- gallium monophosphide, V_Ga–N_P, in its lowest form at each charge: HSE06 (remark: not checked against measurements) relaxation volume (charge -2, Fermi level at the valence band top) -23.3 Å³, relaxation volume (charge -2, Fermi level at the conduction band bottom) -17.0 Å³, slope of the formation energy with tensile biaxial strain in the (001) plane (charge -2, Fermi level at the valence band top, minimum over orientations) 121 meV/%, slope of the formation energy with tensile biaxial strain in the (001) plane (charge -2, Fermi level at the valence band top, maximum over orientations) 158 meV/%, slope of the formation energy with tensile strain under uniaxial stress along [110] (charge -2, Fermi level at the valence band top, minimum over orientations) 31 meV/%, slope of the formation energy with tensile strain under uniaxial stress along [110] (charge -2, Fermi level at the valence band top, maximum over orientations) 123 meV/%